post-reaction complex for the gas-phase ligand metathesis In(C$_2$H$_5$)$_2$(CH$_3$) + Zn(C$_2$H$_5$)$_2$ → In(C$_2$H$_5$)$_3$ + Zn(C$_2$H$_5$)(CH$_3$), singlet
functional: ωB97X-D3(BJ)
Zn-C distance (bond that the reaction forms): 1.99 Å
Zn-C Mayer bond order (bond that the reaction forms): 0.99

transition state for gas-phase ligand exchange between Sn(C$_2$H$_5$)$_2$(CH$_3$)$_2$ and Zn(C$_2$H$_5$)$_2$ to give Sn(C$_2$H$_5$)$_3$(CH$_3$) and Zn(C$_2$H$_5$)(CH$_3$), singlet path
functional: ωB97X-D3(BJ)
Zn-C distance (forming bond): 2.11 Å
Zn-C Mayer bond order (forming bond): 0.66